Computed values

sodium niobium selenide NaNbSe2 (#194) by HSE06+SOC -> undoped conductivity over relaxation time (600 K) 0.00080 ×10¹⁸ per Ω m s, undoped conductivity over relaxation time (900 K) 0.036 ×10¹⁸ per Ω m s
BaLa2(Te3O8)(TeO3)2 (C2/c), at 300 K by DFT-r2SCAN -> lattice thermal conductivity (a) 0.86 W/(m K), lattice thermal conductivity (b) 0.91 W/(m K), lattice thermal conductivity (c) 1.2 W/(m K)
ZrBr (R-3m) by HSE06+SOC -> undoped Seebeck coefficient (300 K) 54 μV/K, undoped Seebeck coefficient (600 K) 14 μV/K, undoped Seebeck coefficient (900 K) -1 μV/K
BaVTeO6 (#163), temperature: 300 K by DFT-r2SCAN -> lattice thermal conductivity (a) 4.5 W/(m K), lattice thermal conductivity (b) 4.5 W/(m K), lattice thermal conductivity (c) 2.6 W/(m K)
NaNiZr2F11 (C2/m) by r2SCAN+U (remark: has imaginary modes; without LO-TO splitting) -> top optical phonon 636 cm-1
Sr6YSc(BO3)6 (R-3), at 600 K by DFT-r2SCAN -> median free path (heat carriers) 6.5 nm, median speed (heat carriers) 2.9 km/s, median lifetime (heat carriers) 1.9 ps
Sr2Ca2As2O (#139) by r2SCAN+rVV10 -> energy of formation -2.01 eV/atom
niobium sulfide Nb21S8 (#87) by DFT-r2SCAN -> highest phonon frequency 416 cm-1, mean phonon frequency 211 cm-1, Debye temperature of the mean phonon frequency 404 K, widest phonon gap 28 cm-1, zero point energy 39.2 meV/atom, isochoric specific heat at 298 K 0.297 J/(g K)
triclinic WO3, hole-type charge carriers by r2SCAN+SOC -> highest power factor over relaxation time (300 K) 20 ×10¹⁰ W/(m K² s), highest power factor over relaxation time (600 K) 48 ×10¹⁰ W/(m K² s), highest power factor over relaxation time (900 K) 63 ×10¹⁰ W/(m K² s)
Zr6Co7Al16 (Fm-3m), Zr 3d core level, reference: zirconium, in space group 194 by DFT-r2SCAN -> binding energy from the Fermi level 178.79 eV, binding energy shift -0.01 eV, initial state part of the shift -0.08 eV, screening part of the shift 0.07 eV
Ca-Mg-Au compound CaMg2Au (#63) by DFT-r2SCAN -> mean phonon frequency (Ca) 146 cm-1, mean phonon frequency (Mg) 197 cm-1, mean phonon frequency (Au) 71 cm-1
alpha-MnO(OH) by r2SCAN+U and HSE06 -> electronic permittivity 4.28, ionic permittivity 4.91, refractive index 2.07, birefringence 0.405, reflectance below the gap 0.121, electronic polarisability 4.41 Å³ per formula unit; vs experiment: MnO(OH) (manganite, P21/c): refractive index 2.25 (at 589 nm), size of the birefringence 0.29 (single crystal, at 589 nm)
niobium sulfide Nb2S9 (#2) by r2SCAN+SOC (remark: The undoped crystal's own electrons and holes change the coefficient by 10 μV/K or more up to 10¹⁸ per cm³ at 900 K, and the second set's often at heavier doping and lower temperature too. Those values hang on the gap, and on giving electrons and holes the same relaxation time. r2SCAN usually makes a gap too narrow. HSE06 gives these bands a gap of 2.04 eV) -> undoped conductivity over relaxation time (600 K) 1.6e-05 ×10¹⁸ per Ω m s, undoped conductivity over relaxation time (900 K) 0.0016 ×10¹⁸ per Ω m s
tapiolite-(Mn) (MnTa2O6), temperature: 300 K by r2SCAN+U -> frequency below which heat is carried in 100 nm grains (50%) 88 cm-1, frequency below which heat is carried in 100 nm grains (90%) 269 cm-1
calcium niobium oxide CaNb3O6 (#71) by DFT-r2SCAN -> rms displacement along one axis at 0 K (Ca) 0.048 Å, rms displacement along one axis at 0 K (Nb) 0.031 Å, rms displacement along one axis at 0 K (O) 0.054 Å
YPSe3S (#2), hole-type charge carriers by r2SCAN+SOC -> Seebeck coefficient at 600 K (doping 1e+18 per cm³) 704 μV/K, Seebeck coefficient at 600 K (doping 1e+19 per cm³) 506 μV/K, Seebeck coefficient at 600 K (doping 1e+20 per cm³) 310 μV/K, Seebeck coefficient at 600 K (doping 1e+21 per cm³) 136 μV/K